{"formula": "ordered Cd₀.₈Zn₀.₂Se₀.₈Te₀.₂", "sg": "R3m, No. 160", "xc": "PBE", "remark": "without LO-TO splitting", "top optical phonon [cm⁻¹]": 210}